DFT results

compound  symmetry  system  functional  remark  Hall carrier density at 295 K from the absolute value of the average Hall coefficient [×10²² cm⁻³]  Hall mobility per nanometre of carrier mean free path (T = 295 K) [cm2/V·s]
Rh5Sc3B2  P4/mbm  crystal structure from r2SCAN  HSE06 + Boltzmann transport with a constant mean free path  the same calculation in r2SCAN missed its lab check; so anisotropic that a polycrystal's value can lie far from the mean  0.567  5.43